Simulation summary

With r²SCAN+rVV10, we obtain for Mg(0001)/IrSi(010) a separation work of 3.00 J/m², a minimum interfacial distance of 2.57 angstrom and a work function of Mg minus that of IrSi of -1.16 eV. Calculations on the junction between CdTe0.6875Se0.3125 and InSb0.375P0.625, (110) orientation, at the in-plane lattice constant of CdSe0.6875Te0.3125 with HSE06 with spin–orbit coupling yield a valence band discontinuity ΔEv (positive if higher in CdTe0.6875Se0.3125) of -0.385 eV, a calculated bandgap of CdTe0.6875Se0.3125 of 1.10 eV and a calculated bandgap of InSb0.375P0.625 of 0.218 eV. Calculations on NaH(100) covered by LiOH(001) with r²SCAN+rVV10 with HSE06 band edges yield a valence band discontinuity ΔEv (positive if higher in LiOH) of -1.86 eV and a conduction band discontinuity ΔEc (positive if higher in LiOH) of -0.564 eV. Calculations on a Tb/CdSe(10-10) Schottky junction with r²SCAN with HSE06 band edges (remark: this method failed a lab check: a barrier's change between two contacts on one III–V crystal; this method failed a lab check: a barrier's change between two nitrides or other such compounds on Si or Ge; 4f levels left out) yield an Ec − EF at the interface of -0.317 eV and an EF − Ev at the interface of 1.73 eV. Calculations on TaBO4(110) covered by LiF(100) with r²SCAN+rVV10 with HSE06 band edges yield a valence band discontinuity ΔEv (positive if higher in LiF) of -1.98 eV and a conduction band discontinuity ΔEc (positive if higher in LiF) of 4.58 eV. With r²SCAN+rVV10 with HSE06 band edges, we obtain for AlN(11-20) covered by 4H SiC(11-20) a valence band discontinuity ΔEv (positive if higher in SiC) of 2.00 eV and a conduction band discontinuity ΔEc (positive if higher in SiC) of -0.502 eV. With r²SCAN+rVV10, we obtain for YB12(100)/cubic C(100) a minimum interfacial distance of 1.53 angstrom. Calculations on Fd-3m LuRh2(100) on I-42m Cu2WS4(001) with r²SCAN+rVV10 yield a minimum interfacial distance of 2.31 angstrom and a potential step due to the interface dipole of -0.240 eV. Calculations on LiBr(100)/CsPbCl3(100), fit 3 with r²SCAN+rVV10 yield a separation work of 0.294 J/m², a minimum interfacial distance of 2.43 angstrom and a potential step due to the interface dipole of 0.939 eV. With r²SCAN+rVV10 with HSE06 band edges, we obtain for ZnF2(100) covered by CdF2(110), fit 3 a valence band discontinuity ΔEv (positive if higher in CdF2) of -0.855 eV and a conduction band discontinuity ΔEc (positive if higher in CdF2) of -1.78 eV. Calculations on Pnma SrHfO3(001) on I-42d CuInSe2(110) with r²SCAN+rVV10 yield a separation work of 1.10 J/m², a minimum interfacial distance of 1.96 angstrom and a potential step due to the interface dipole of -1.08 eV. With r²SCAN+rVV10, we obtain for trigonal La2O3(01-11)/SrO(100) a separation work of 0.833 J/m², a minimum interfacial distance of 2.37 angstrom and a potential step due to the interface dipole of 0.725 eV.